DFT results

1. (110) orthorhombic Na2CoAlO4 surface (space group Imma), spin-unpolarized: r2SCAN ionization potential 4.22 eV